At the HSE06 level, Nb_Hf-Sc_Hf in monoclinic HfO2 (#14) (charge -1, spin 1/2, about C1 symmetry, nucleus: Nb with 7 O at 1.96 to 2.28 Å, part of the defect and with the most spin) (remark: not checked against measurements) shows a ⁹³Nb NQCC of 125 MHz and a quadrupolar asymmetry parameter ηQ of 0.41. At the HSE06 level, Nb on Al's site in α-Al2O3 (R-3c) (charge -1, spin 3/2, about C3 symmetry, nucleus: Nb with 6 O at 2.11 to 2.16 Å, part of the defect and with the most spin) (remark: not checked against measurements) shows a ⁹³Nb NQCC of -14.9 MHz and a quadrupolar asymmetry parameter ηQ of 0.00.